Simulation summary

Formula & Symmetry & Theory & Volume per atom [Å3/atom] \\
\hline
In3SbAs2 & Imm2 & GGA-PBE & 32.1 \\